First-principles data

t-phase Hf$_{0.25}$Zr$_{0.75}$O$_{2}$ (P42/nmc) with 6.25% Mg (cation-site basis) and 3.12% compensating O vacancies (O-site basis), fully relaxed Zr$_{23}$Hf$_{7}$Mg$_{2}$O$_{62}$ supercell, one special quasi-random structure by HSE06 hybrid DFT (remark: the same calculation in r2SCAN+rVV10 missed its lab check; the tetragonal cell is distorted, and is tetragonal only on average) → ⟨ε^S⟩, static relative permittivity 30.5, minimum principal value of the static relative permittivity tensor at fixed strain 20.4, intermediate principal static κ at fixed strain 31.9, maximum principal value of the clamped static dielectric tensor (constant strain) 39.2
OsAl (Pm-3m, No. 221), interstitial nitrogen atom complexed with an osmium vacancy by r2SCAN meta-GGA (remark: not checked against measurements; a lower pair with a displaced host atom isn't counted) → relative formation energy of N (most stable site = 0) under extreme Os-rich conditions, at which a native defect forms at no energy cost 1.37 eV, relative formation energy of N (most stable site = 0) under extreme Al-rich conditions, at which a native defect forms at no energy cost 0.41 eV, defect formation energy relative to the lowest-energy N site, with chemical potentials halfway between their extremes 0.89 eV
hydroxylated α-cristobalite SiO$_{2}$(101) with 4.9 single silanols per nm², reaction O-H* + SiMe3(OMe) + NH3 → O-SiMe3* + MeOH + NH3 (first ligand exchange), 1.63 nm² supercell by rev-vdW-DF2//r2SCAN+rVV10 (remark: r2SCAN+rVV10 missed its lab check on barriers; a higher saddle may lie on the way; a lower path may exist; the saddle covers only a later part of the step; the saddle covers only part of the step) → reverse reaction barrier relative to the adsorbed product state 1.17 eV
amorphous Ga-Zn mixed oxide with a molar Ga-to-Zn ratio of 2:1, Zn atom (neighbours O at 1.88, 1.88 and 1.91 Å; nearest metal Ga at 2.75 Å; 1.91 Å from the defect) at an O vacancy (charge +1; the missing O was bonded to 2 Ga and 1 Zn; nearest metals Ga at 1.8 Å, Zn at 1.9 Å, Ga at 2.2 Å, Ga at 2.7 Å and Zn at 3.3 Å) by HSE06 on r2SCAN geometries (remark: not checked against measurements; a learned potential made the glass; the isotropic part lacks core polarization; this form is never the stable one in HSE06) → ⁶⁷Zn Fermi contact coupling constant 49.2 MHz, principal ⁶⁷Zn HFCC (smallest in magnitude) 39.9 MHz, ⁶⁷Zn hyperfine coupling A$_{yy}$ (intermediate-magnitude principal value) 41.6 MHz, largest-magnitude principal component of the zinc-67 hyperfine interaction 66.1 MHz
a-HfO$_{2}$ between two TaN(001) contacts (4.8 extra O/nm²), H on O's site (1.9 Å into the amorphous HfO2 from the electrode's outer plane; nearest its centre are H at 0.0 Å, Ta at 1.9 Å and Hf at 2.0 Å) in a stack by PBEsol on r2SCAN geometries (remark: atoms' shifts narrowly missed their lab check; one small model of the interface; the stack has a lower, rebuilt form; includes a wider rearrangement of the stack; atoms move off their sites) → initial-state Ta 4f binding energy shift due to the defect, for a single atom 1.9 Å from the defect centre -0.48 eV, initial-state Hf 4f binding energy shift due to the defect, for a single atom 2.0 Å from the defect centre 0.19 eV, initial-state O 1s binding energy shift due to the defect, for a single atom 2.2 Å from the defect centre -0.33 eV, initial-state N 1s binding energy shift due to the defect, for a single atom 2.2 Å from the defect centre 0.04 eV, initial-state ΔBE(O 1s) due to the defect (single atom, lower ΔBE of 2 site types 2.5 Å from defect center) 0.02 eV, initial-state contribution to the defect-induced O 1s binding-energy shift ΔE$_{B}$ of an individual atom 2.5 Å from the defect center (algebraically higher of 2 distinct shifts at that distance) 0.12 eV
exchange reaction BBr(CH$_{2}$CH$_{3}$)$_{2}$(g) + Zn(C$_{2}$H$_{5}$)$_{2}$(g) → B(CH$_{2}$CH$_{3}$)$_{3}$(g) + Zn(C$_{2}$H$_{5}$)Br(g) by transition-state theory with Eckart tunneling on ωB97M-V//ωB97X-D3(BJ) (remark: not checked against measurements; overstated, as the saddle lies below the reactants) → log10 rate constant (cm3 molecule-1 s-1, 100 °C, high-P limit) -16.7, log10 rate constant (cm3 molecule-1 s-1, 200 °C, high-P limit) -16.6, log10 rate constant (cm3 molecule-1 s-1, 300 °C, high-P limit) -16.5, log10 rate constant (cm3 molecule-1 s-1, 400 °C, high-P limit) -16.5
wurtzite GaN (P63mc), In on Ga's site next to interstitial F, charge -1, Cs symmetry, local vibrational mode: the 7th highest of 7 found about its light atoms, in a phonon gap by r2SCAN meta-GGA (remark: its lab check passed, but had no case like this; further local modes may be missing) → vibrational frequency in the harmonic approximation 374 cm⁻¹
BH$_{3}$(ads) → BH$_{2}$(ads) + H(ads) on Me-amd-precovered (2.5 nm⁻²) Ir(111), 1.61 nm² cell, Me-amd: N,N'-dimethylacetamidinate by r2SCAN+rVV10//rev-vdW-DF2 (remark: not checked against measurements) → reaction energy at infinite separation of the adsorbed species -0.04 eV